According to ωB97M-V/C-PCM//B3LYP-D4, the aqueous cleavage of the Si-O bond of Si(OH)3-OAl(OH)3⁻ (a cluster model of a silicate of Al) by water (helped by H3PO4) (3 further explicit waters, etchant at 1 mol/L, associative path) (remark: this method missed its lab check; includes the metal's uptake of water; the metal may hold too few waters; forms with a further bridge, which can be much lower, were left out) has a Gibbs energy of the reactant complex relative to the separated reactants (25 °C) of -11.4 kJ/mol, a Gibbs energy of the second intermediate relative to the separated reactants (adduct, 25 °C) of 45.9 kJ/mol and a Gibbs energy of the product complex relative to the separated reactants (25 °C) of 2.7 kJ/mol.

At the level of a mean-field microkinetic model on optB88-vdW//rev-vdW-DF2 (worse than guessing on published processes), thermal-mode ALD Pt on Pt(111) (precursor: Pt(CH3)2(CO)2, co-reactant: N2O) (doses: 10 Pa for 2 s then 100 Pa for 10 s, with 5 s purges) (remark: this model missed its lab check; the model has no sink for the precursor's carbon, so any that stays limits growth; saturation is unsure, as dense layers rebuild the surface) shows a lowest temperature of the ALD window (scanned from 50 to 400 °C) of 325 °C.

According to RPBE//rev-vdW-DF2, Al(CH3)2 adsorbed on Al-terminated θ-CuAl2(001) precovered with 1.1 iPr-amd per nm² (1.83 nm² cell, iPr-amd: N,N'-diisopropylacetamidinate) (remark: the same calculation in rev-vdW-DF2 missed its lab check on clean surfaces) has a formation energy (against Al(s), CH4(g) and H2(g)) of 1.59 eV.

According to harmonic transition-state theory on rev-vdW-DF2, the reaction Ru(cyclo[CH2CHCHCHCHCH])* → Ru* + cyclo[CH2CHCHCHCHCH]* on Ru(10-11) (remark: this method missed its lab check on barriers; an adsorbate's ring lies on the surface, and has nearly left its metal; the barrier may be too low, as DFT didn't follow the whole path) has a log10 of the forward rate constant in s⁻¹ (200 °C) of 6.9, a log10 of the forward rate constant in s⁻¹ (300 °C) of 7.9 and a log10 of the forward rate constant in s⁻¹ (400 °C) of 8.7.

According to r2SCAN ΔSCF on HSE06 geometries, an Al atom (bonded to 4 O at 1.74 to 1.84 Å; 2.1 Å from the defect's centre; 5.0 Å into the amorphous Al2O3 from the interface) at an O vacancy (charge 0; 5.2 Å into the amorphous Al2O3 from the interface) in a stack of amorphous Al2O3 on amorphous In3GaZn2O8 (remark: atoms' shifts narrowly missed their lab check; one small model of the interface; the frozen core made Al's shifts 12% off in test molecules) has a core-level Al 2p binding-energy shift (relative to the mean line inside the amorphous Al2O3 without the defect) of -0.39 eV.

According to HSE06 on r2SCAN geometries, a Ga atom (bonded to 4 O; 3.83 Å from the defect) at an O vacancy holding one H (charge -1; as H on metal; the missing O was bonded to 2 In, 1 Ga and 1 Zn; nearest metals In at 1.7 Å, Zn at 2.2 Å, Ga at 2.3 Å, In at 3.1 Å and Ga at 3.4 Å) in a-InGaZnO (In:Ga:Zn = 2:3:1) (remark: such values missed their lab check; a learned potential made the glass; it may ionize in a larger cell; metals trap two of the electrons, and in HSE06 such forms are almost never as stable as charge +1) has a quadrupole coupling C_Q of ⁷¹Ga of -16.8 MHz.

According to rev-vdW-DF2, the band of the bend of CH bonded to two C and two Mo (mixed with the C-C stretch of CH bonded to two C and Mo; the highest in wavenumber of 7 such; one mode per cell) at the reacting site before the step C5H5* + H* → CpH (earlier: CpH dissociates at a bond to H) on bare Mo(110) (1.1 nm² cell) (remark: not checked against measurements) has an infrared intensity (per cell, field normal to the surface) of 0.0 km/mol.

According to PBEsol, a CuInP2S6-type monolayer of CuGaP2Se6 at the transition state of uniform reversal with its dipole like the polar form's (upward-polarized state, vertical D/ε0 field applied, sign positive up, ionic positions fixed) (remark: not checked against measurements) has an energy relative to its polar form at 2 V/nm of 41.15 meV per 10-atom cell.

At the HSE06 on r2SCAN+rVV10 geometries level, wurtzite ZnS with Mg on 33.3% of the cation sites (stress-free, one quasi-random Zn32Mg16S48 cell, lowest unconstrained path found for polarization reversal in 48 formula units) (remark: not checked against measurements) shows a switching barrier of 62.9 meV per formula unit.

According to r2SCAN, Be on Ga's site next to Ca on Ga's site in wurtzite GaN (P63mc) (net spin 0 μB at charge 0 and 1 μB at charge -1) (remark: from an extrapolated curve; such values missed their lab check) has a relaxation energy (charge 0, from the geometry of charge -1) of 0.77 eV and a relaxation energy (charge -1, from the geometry of charge 0) of 3.13 eV.

According to LAK on r2SCAN geometries, an In atom (bonded to 5 O at 2.03 to 2.18 Å) in amorphous In2O3 (a-In2O3) (defect-free, melt-quenched sample 6) (remark: such values missed their lab check, which had only other elements; a learned potential made the glass) has a quadrupole coupling C_Q of ¹¹⁵In of 91 MHz.

At the r2SCAN molecular dynamics level, the recoil ejection of Ti from the surface of initially adsorbate-free TiN(100) slab with O added at an areal density of 11.2 nm⁻² (one trajectory following a 23.52 eV push of Ti directly away from the surface along its normal, 1 Ti-N and 4 Ti-O bonds holding it, 0.42 Å beneath the uppermost atom, 0.71 nm² cell at 0 K) shows a magnetic moment within the Ti's atomic spheres (at 53.42 fs) of 2.22 μB, a magnetic moment within the Ti's atomic spheres (at 66.7 fs) of 2.22 μB, a magnetic moment within the Ti's atomic spheres (at 81.44 fs) of 2.29 μB, a magnetic moment within the Ti's atomic spheres (at 94.71 fs) of 2.34 μB and a magnetic moment within the Ti's atomic spheres (at 111.42 fs) of 2.37 μB.

At the HSE06-D3(BJ)//r2SCAN+rVV10 level, the etch step (*O)3Si(OH) + HF(g) + NH3(g) → (*O)2SiF(OH) + *OH + NH3(g) (HF breaking the Si-O back bond, with NH3 as the proton's relay) on a-SiO2, surface OH number density = 4.1 per nm² (site with one Si atom initially bonded to four O atoms (1.59, 1.61, 1.64, 1.65 Å), 1.45 nm² surface cell) (remark: r2SCAN+rVV10 missed its lab check on barriers; one patch of a glass that a learned potential made; one site of one small amorphous model; the surface is metastable, as it has a lower form) shows an activation barrier (from the adsorbed state) of 0.93 eV, a transition-state energy (relative to the separated reactants) of -0.83 eV, a reverse barrier (from the adsorbed products) of 1.28 eV and an overall barrier (largest rise from any state to a later one, desorption included) of 0.93 eV.

At the RPBE//r2SCAN+rVV10 level, the removal of one surface atom as ZrBr(g) on ZrN(100) surface carrying 7.2 adsorbed bromine atoms per nm², with no adsorbates beforehand (in-plane supercell area: 0.84 nm2) (remark: not checked against measurements; an upper bound) shows a removal energy (at the easiest site found, with any ligands taken from the surface) of 6.35 eV.

According to harmonic transition-state theory on RPBE//rev-vdW-DF2, the Al(CH3)Cl2* → Al(CH3)Cl* + Cl* step on the (001) face of Al/Cu-terminated η2-CuAl, indexed with b < c < a has a log10 of the forward rate constant in s⁻¹ (200 °C) of 7.6, a log10 of the forward rate constant in s⁻¹ (300 °C) of 8.6, a log10 of the forward rate constant in s⁻¹ (400 °C) of 9.3, a log10 of the backward rate constant in s⁻¹ (300 °C, per site at unit coverages) of 9.5 and a log10 of the reaction probability per collision from the gas (300 °C) of 0.0.

At the HSE06-D3//r2SCAN+rVV10 level, BCl3 adsorbed on Si(111) with monolayer OH termination of the top Si atoms (intact molecule, surface coverage 0.87 nm^-2) (remark: not checked against measurements; an idealized termination; a bond of the surface opens) shows an adsorption energy (negative if bound) of -1.09 eV.

At the HSE06 level, a Ta-on-Zr substitution complexed with an Al-on-Zr substitution (TaZr–AlZr) in monoclinic ZrO2 (charge +1, spin 1/2, about C1 symmetry, nucleus: Ta with 7 O at 1.95 to 2.26 Å, part of the defect, 4.04 Å from the atom with the most spin) (remark: transition-metal guests' couplings missed their lab check; a lower, rearranged state exists; the isotropic part lacks core polarization; in a test radical the isotropic part was over 25% off the all-electron value) shows an axial ¹⁸¹Ta hyperfine coupling b (A∥ = a + 2b) of 0.26 MHz.

According to r2SCAN+rVV10 on r2SCAN geometries, the recoil ejection of SiO2 from the surface of Si0.5Ge0.5(100)-(2 × 1) with singly H-capped dimer atoms and 1.6 × 10¹⁴ cm⁻² of added O (kick along the outward normal to the group SiO2 as a whole with ligands that it shared with its neighbours, which has 1 Si-Si, 1 Si-Ge and 2 O-Si bonds to the surface and whose Si lies 2.70 Å below the highest atom, 1.22 nm² cell at 0 K) (remark: not checked against measurements) has a frozen-atom removal energy (to take neutral SiO2 far away with every atom frozen) of 11.88 eV.

At the r2SCAN with semicore states level, an O atom (bonded to 3 Ga at 1.86 to 1.94 Å) in amorphous Ga2O3 (a-Ga2O3) (defect-free, melt-quenched sample 5) (remark: such values missed their lab check; a learned potential made the glass) shows a quadrupole coupling C_Q of ¹⁷O of 5.45 MHz.

At the PBEsol level, randomly distributed substitutional F on Si sites in NiSi2 (No. 225) (9% of Si sites, equivalent to 5.8 per 100 total lattice sites) (remark: many defects may have changed form on relaxing; not fully relaxed) shows a density of 4.78 g/cm³ and a volume change from the perfect crystal with as many sites (uncertain by 0.5 points or more) of 0.5 %.

According to r2SCAN on HSE06 geometries, Al on Zr's site next to interstitial H in HfZrO4 (Pc) (polar orthorhombic phase, Hf and Zr in alternate (001) planes, charge +1, spin 1/2, about C1 symmetry, nucleus: O with 1 Al at 1.97 Å, 2 Hf at 2.16 to 2.27 Å and 1 Zr at 2.39 Å, 2.53 Å from the atom with the most spin) (remark: a lower, rearranged state exists; in a test radical the isotropic part was over 25% off the all-electron value) has an isotropic ¹⁷O hyperfine coupling a of -4.89 MHz and an axial ¹⁷O hyperfine coupling b (A∥ = a + 2b) of -4.59 MHz.

According to RPBE, a Bi adatom on Zn(0001) (remark: the same calculation in r2SCAN+rVV10 missed its lab check on metal adatoms) has an adsorption energy from the free atom (negative if bound) of -1.612 eV.

At the rev-vdW-DF2 level, the CHNH2* → NH2* + CH* step on the ScSi(010) slab with Sc and Si in its terminating layer (bulk axis order c < a < b) (remark: not checked against measurements) shows a reaction energy (each species adsorbed separately) of -1.44 eV.

According to HSE06 ΔSCF on r2SCAN+rVV10 geometries, a surface Ga atom (bonded to 3 As, and to F of the adsorbate; 2.7 Å below the adsorbate-free surface's top heavy atom) beside reacted NF3 (split into F2N (on As) and F (on Ga and In)) on clean (110) surface of In0.5Ga0.5As (adsorbate coverage of 0.69 per nm²) (remark: its lab check passed, but had no case like this; the alloy is an ordered stand-in; other products may be lower) has a core-level Ga 2p3/2 binding-energy shift (relative to the substrate's own line) of 0.32 eV.